Calculated properties

Y3Pd3Ga in C2/m, monoclinic by r2SCAN meta-GGA -> interband ε2 (3 eV) 9.1, interband ε2 (5 eV) 6.4
Ca3Al2Ge4 in C2/m, monoclinic by r2SCAN meta-GGA -> interband ε2 (3 eV) 15, interband ε2 (5 eV) 8.0
MgRu2Sn in Fm-3m, cubic by r2SCAN meta-GGA -> interband ε2 (0.5 eV) 20, interband ε2 (0.75 eV) 5.6, interband ε2 (1 eV) 3.0, interband ε2 (1.25 eV) 2.3, interband ε2 (1.5 eV) 2.8, interband ε2 (2 eV) 8.2
LaCuSn2 in Cmcm, orthorhombic by r2SCAN meta-GGA -> interband ε2 (3 eV) 16, interband ε2 (5 eV) 9.3
Nb2Ni2Pd in P4/mbm, tetragonal by r2SCAN meta-GGA -> interband ε2 (3 eV) 27, interband ε2 (5 eV) 11
La3BiTe2 in Immm, orthorhombic by r2SCAN+rVV10 -> interband ε2 (0.5 eV) 3.9, interband ε2 (0.75 eV) 1.3, interband ε2 (1 eV) 0.91, interband ε2 (1.25 eV) 1.4, interband ε2 (1.5 eV) 1.9, interband ε2 (2 eV) 5.4
YRh2Al2 in P4/nmm, tetragonal by r2SCAN meta-GGA -> interband ε2 (0.5 eV) 69, interband ε2 (0.75 eV) 43, interband ε2 (1 eV) 39, interband ε2 (1.25 eV) 31, interband ε2 (1.5 eV) 24, interband ε2 (2 eV) 16
ZrTiMnIr in F-43m by r2SCAN meta-GGA -> interband ε2 (0.5 eV) 37, interband ε2 (0.75 eV) 25, interband ε2 (1 eV) 23, interband ε2 (1.25 eV) 23, interband ε2 (1.5 eV) 28, interband ε2 (2 eV) 33